compound  space group  case  method  remark  result
hydroxylated monoclinic ZrO2(-111), with 4.5 bridging OH per nm²  -  HfCl4 adsorbed on a full inhibitor layer of aniline (bound by aniline + OH* → C6H6N* + H2O; 2.3 per nm²), 1.33 nm² cell  transition-state theory on HSE06-D3(BJ)//r²SCAN+rVV10  not checked against measurements; with estimated vibrations  activation energy for molecular desorption from the Arrhenius equation at 250 °C 1.82 eV; log10(k_des/s⁻¹) for molecular desorption at 150 °C -4.4; log10(k_des/s⁻¹) for molecular desorption at 250 °C -0.2; log10(k_des/s⁻¹) for molecular desorption at 350 °C 2.6
TaN(10-11) surface reaction CH3CCH* → CH3CC* + H* (ε phase, N-terminated slab)  -  -  harmonic transition-state theory on optB88-vdW//rev-vdW-DF2  the same calculation in rev-vdW-DF2 missed its lab check on barriers  log10 of the rate constant of the forward reaction in s⁻¹ at 200 °C 1.1; log10 of the rate constant of the forward reaction in s⁻¹ at 300 °C 3.4; log10 of the rate constant of the forward reaction in s⁻¹ at 400 °C 4.9; lg(k_rev/s⁻¹) at 300 °C, site-normalised, unit coverages 2.8; log10 of the reactive sticking probability at 300 °C 0.0
a-InGaZnO (In:Ga:Zn = 1:3:2)  -  O atom (bonded to 1 In and 2 Ga at 1.82 to 2.15 Å), defect-free, quenched sample 5  LAK on r²SCAN geometries  such values missed their lab check; a learned potential made the glass  ¹⁷O NMR quadrupolar coupling parameter C_Q 5.22 MHz
clean Ru(0001)  -  reaction Ru(chd)(CO)3 → Ru(chd)(CO)2* + CO* (Ru(chd)(CO)3 = tricarbonyl(1,3-cyclohexadiene)ruthenium) at a full inhibitor layer of acetylacetone (enol) (bound by Hacac → C5H7O2* + ½ H2; 2.5 per nm²), 1.57 nm² cell, gas at 10 Pa  transition-state theory on rev-vdW-DF2//r²SCAN+rVV10  not checked against measurements; from a constrained structure, not a true saddle; the inhibitors move aside, over an unknown barrier; the top may be a constrained point on the way into the layer; with estimated vibrations  lg(r_net / s⁻¹) per site, competing pathways excluded, T = 150 °C -12.3; lg(r_net / s⁻¹) per site, competing pathways excluded, T = 250 °C -10.3; lg(r_net / s⁻¹) per site, competing pathways excluded, T = 350 °C -9.0
cubic ordered Mg0.5Cd0.5Ag  No. 225  r2SCAN structure  r2SCAN  -  Sharvin conductance per unit area through the (001) plane 0.799 ×10¹⁵ S/m²; Sharvin conductance per unit area through the (110) plane 0.783 ×10¹⁵ S/m²; Sharvin conductance per unit area through the (111) plane 0.823 ×10¹⁵ S/m²
gas-phase reaction e + SnH3(SiH3) → SiH3⁺ + SnH3 + 2e  -  -  CCSD(T)//ωB97X-D3(BJ)  not checked against measurements  Eth (thermochemical, 0 K) 10.93 eV
one Cl atom replacing one O atom in amorphous In-Ga oxide (In:Ga atomic ratio 2:1)  -  at an O site originally bonded to Ga at 1.86 Å, Ga at 1.94 Å, In at 2.26 Å  HSE06  a learned potential made the glass; not checked against measurements; one site in one model  V_O filling energy per ½Cl2 (charge 0 vacant, +1 occupied, εF at the CBM, negative if energy is released) -2.61 eV; V_O filling energy per ½Cl2 (charge +2 vacant, +1 occupied, εF at the CBM, negative if energy is released) -0.99 eV
monoclinic HfO2  P21/c  N on O's site next to N on O's site, charge -1, spin 1/2, on the O site with 4 Hf at a mean 2.20 Å and the O site with 4 Hf at a mean 2.20 Å, about Ci symmetry  HSE06  this charge is never the stable one  summed spin population Σρ(Hf) 0.04 electrons; summed spin population Σρ(N) 0.85 electrons; summed spin population Σρ(O) 0.10 electrons
a-SiO2 with a surface OH coverage of 4.1 per nm²  -  pentakis(dimethylamido)tantalum adsorbed on a full inhibitor layer of (dimethylamino)trimethylsilane (bound by SiMe3(NMe2) + H* → SiC3H9* + C2H7N; 2.8 per nm²), less one molecule per cell,, 1.45 nm² cell  HSE06-D3(BJ)//r²SCAN+rVV10  not checked against measurements; one patch of a glass that a learned potential made; the slab has a lower form  E_ads of the molecule (negative = bound) -0.79 eV
InGaZnO4 with an amorphous structure  -  Zn atom (bonded to 4 O; 3.57 Å from the defect) at an O vacancy (charge +2; the missing O was bonded to 1 In, 1 Ga and 1 Zn; nearest metals Ga at 2.1 Å, Zn at 2.1 Å, In at 2.5 Å, Ga at 3.0 Å and Zn at 3.4 Å)  LAK on r²SCAN geometries  such values missed their lab check; a learned potential made the glass  ⁶⁷Zn NMR quadrupolar coupling parameter C_Q 23.9 MHz
the reaction HCOOH* → HCOO* + H* on Mo(111)  -  -  harmonic transition-state theory on RPBE//rev-vdW-DF2  -  log10 of the rate constant of the forward reaction in s⁻¹ at 200 °C 7.8; log10 of the rate constant of the forward reaction in s⁻¹ at 300 °C 8.7; log10 of the rate constant of the forward reaction in s⁻¹ at 400 °C 9.3; lg(k_rev/s⁻¹) at 300 °C, site-normalised, unit coverages -1.7; log10 of the reactive sticking probability at 300 °C -0.7
Ce-doped tetragonal Hf0.5Zr0.5O2 (P42/nmc) with 6.25% of the cation sites substituted  -  clamped to the polar phase's (001) plane at -3% biaxial strain, in its own lowest orientation, one quasi-random Hf15Zr15Ce2O64 cell  r2SCAN  the same calculation in r2SCAN+rVV10 missed its lab check  εr^S (static, mean) 53.6; out-of-plane static permittivity at constant strain, with the four-fold axis perpendicular to the film 18.6; lowest principal low-frequency permittivity at constant strain, electronic plus ionic 18.6; intermediate principal value of the clamped static dielectric tensor 60.4; largest principal static εr at constant strain 81.8
free-standing 2H-WSe2 monolayer with O at the Se site  -  -  r²SCAN+rVV10  not checked against measurements  E^f[D^0] with O2 gas and solid Se as reservoirs -1.76 eV
1T-HfS2-monolayer-supported W6 cluster  -  -  r²SCAN+rVV10  this method missed its lab check; reactions weren't searched for, so a lower one may exist  energy of a surface-bond-breaking form relative to the ground-state intact form -1.66 eV
Si(100)-2×1 surface saturated with H–Si–Si–OH dimers, all oriented the same way within a row  -  C atom (bonded to 3 H and N; one of 8 alike) of intact adsorbed Zr(NMe2)4, coverage 0.85 per nm²  HSE06 ΔSCF on r²SCAN+rVV10 geometries  not checked against measurements; at best metastable, as a reacted form is lower  C 1s binding energy shift with respect to C bound to 3 H and one N in gas-phase TDMAZr -1.40 eV
a-InGaZnO (In:Ga:Zn = 3:1:2)  -  H atom (neighbours Zn at 1.63 Å (which has 3 O), Ga at 1.91 Å (4 O), In at 2.33 Å (3 O); nearest O at 2.43 and 2.56 Å) at an O vacancy holding one H (charge -1; as H on metal; the missing O was bonded to 2 In, 1 Ga and 1 Zn; nearest metals Zn at 1.9 Å, Ga at 2.0 Å, In at 2.1 Å, In at 2.4 Å and Ga at 3.4 Å)  r2SCAN  such values missed their lab check, which had only other elements; a learned potential made the glass; it may ionize in a larger cell; metals trap two of the electrons, and in HSE06 such forms are almost never as stable as charge +1  C_Q (e²qQ/h) of ²H 0.050 MHz; quadrupole asymmetry parameter η 0.69
the aqueous cleavage of the Ge-Si bond of Ge(SiH3)(OH)2-SiH3 (a cluster model of SiGe) by F⁻  -  1 further explicit water, etchant at 1 mol/L, associative path  ωB97M-V/SMD//B3LYP-D4  this method missed its lab check; with so few waters the separated reactants lie too high, so the etchant seems too reactive; ωB97M-V's barriers for Ge and SiGe are far above those from measured etch rates  gas-phase electronic term ΔE‡_gas of the Gibbs energy of activation at 25 °C 79.6 kJ/mol; implicit solvation term in ΔG‡ (25 °C) 29.2 kJ/mol; ΔZPE term of the free-energy barrier ΔG‡ at 25 °C -16.6 kJ/mol; ΔH_therm contribution to ΔG‡(25 °C) -1.4 kJ/mol; entropic barrier −TΔS‡ at 25 °C 1.1 kJ/mol
C2H4 adspecies on the Si termination of Mo5Si3(110)  -  -  detailed balance with unit sticking on RPBE//rev-vdW-DF2  the same calculation in rev-vdW-DF2 missed its lab check on binding energies  log10 of the rate constant for desorption in s⁻¹ at 200 °C 7.7; log10 of the rate constant for desorption in s⁻¹ at 300 °C 9.2; log10 of the rate constant for desorption in s⁻¹ at 400 °C 10.3
anation of [CdF(H2O)5]⁺ by F⁻ to yield [CdF2(H2O)4] and H2O in aqueous medium  -  -  r²SCAN-D4/SMD//B3LYP-D4 with no outer waters  the same calculation in ωB97M-V/SMD missed its lab check; the method's mean absolute error on like measurements is 8.8 log units  log10 of the complex formation constant at 25 °C 10.7
B-doped 3C-SiC (F-43m) with 3.12% of the Si sites substituted (1.5×10²¹ cm⁻³)  -  periodic array of neutral dopants, at the undoped r2SCAN lattice, no spin-orbit coupling  TASK on r²SCAN geometries  the same calculation in HSE06 missed its lab check  optical effective mass of holes m*_opt 0.675 m₀; ħω_p 1.76 eV
wurtzite GaN containing 16.7 at.% scandium relative to total cations  -  (0001) film at +3% biaxial strain, one quasi-random Ga40Sc8N48 cell  PBEsol  not checked against measurements  a-axis lattice parameter 3.335 Å; unit-cell parameter c 5.083 Å
substitutional Si_(1−x)Al_x (Fd-3m, x = 3.12%, [Al] = 1.5×10²¹ cm⁻³)  -  periodic array of neutral dopants, at the undoped r2SCAN lattice, no spin-orbit coupling  r2SCAN  not checked against measurements  penetration of the Fermi level into the valence band of the impurity-free host with as many holes in a uniform negative background 0.394 eV
Mg-doped layered hexagonal ZnO (50% of cation sites, layers held flat)  -  clamped to the wurtzite phase's (0001) plane at +3% biaxial strain, one quasi-random Zn24Mg24O48 cell  HSE06 on r²SCAN+rVV10 geometries  not checked against measurements  E_VBM − E_VBM(wurtzite film), aligned at the anions 0.32 eV; anion-aligned CBM shift from the wurtzite film 0.47 eV
electron-induced loss of a singly charged bromine cation from gas-phase SnCl3Br leaving neutral SnCl3 and 2 free electrons  -  -  B2GP-PLYP-D3(BJ)//ωB97X-D3(BJ)  not checked against measurements  Eth (thermochemical, 0 K) 14.67 eV